Calculated properties

reaction of adsorbed cyclo[C(CH₂CH₂)CH(O)CHCHCHCH] with adsorbed O to adsorbed cyclo[C(CHCH₂)CH(O)CHCHCHCH] and OH on Ru(101̄5)
functional: rev-vdW-DF2
remark: not checked against measurements
ΔE_rxn (species adsorbed separately): -0.21 eV

*SiClI → *SiCl + *I on t-MoSi₂(112) (tetragonal phase, Si-terminated)
functional: harmonic transition-state theory on optB88-vdW//rev-vdW-DF2
remark: the same calculation in rev-vdW-DF2 missed its lab check on barriers
log10 of the forward rate constant in s⁻¹ at 200 °C: 11.5
log10 of the forward rate constant in s⁻¹ at 300 °C: 11.6
log10 of the forward rate constant in s⁻¹ at 400 °C: 11.7

InGaZnO4 (space group P2/m), W on In's site next to interstitial O, Ga and Zn ordered in rows, charge +3, C1 symmetry, local vibrational mode: the only one found about its light atoms, mainly a stretch of O-O
functional: HSE06 at r2SCAN's lattice
remark: its lab check passed, but had no case like this; further local modes may be missing
harmonic vibrational frequency: 1079 cm⁻¹

Ir(111), with a quarter layer of O in fcc hollows (2×2), C atom (bonded to 2 F and C, and to O of the surface) of intact adsorbed hexafluorobutadiene, coverage 0.98 per nm²
functional: RPBE ΔSCF on r2SCAN+rVV10 geometries
remark: not checked against measurements; at best metastable, as a reacted form is lower; a bond of the surface opens
ΔBE(C 1s) vs. C bonded to 2 F and C in C₄F₆(g) after adding Φ of the adsorbate-free surface: -1.07 eV